Within r2SCAN+rVV10, C₃H₁₀Mn₂N₂Se₂ (Cmc2₁, orthorhombic) is found to have a stiffness coefficient c11 of 65.1 GPa, a stiffness coefficient c12 of 22.4 GPa, a stiffness coefficient c13 of 21.6 GPa, a stiffness coefficient c22 of 35.0 GPa, a stiffness coefficient c23 of 9.8 GPa and a stiffness coefficient c33 of 42.4 GPa.

C10H18Cu2N4O10 (P-1) was studied in r2SCAN+rVV10, where its stiffness coefficient c44 equals 13.3 GPa, its stiffness coefficient c55 equals 22.8 GPa, its stiffness coefficient c66 equals 7.4 GPa, its stiffness coefficient c14 equals -1.9 GPa, its stiffness coefficient c15 equals 10.9 GPa and its stiffness coefficient c16 equals -6.7 GPa.